DFT results

Task: estimate the r2SCAN result for Ga₂SbAs in Cm.
Answer: energy of mixing from GaAs and GaSb in the P63mc structure 35.27 meV/atom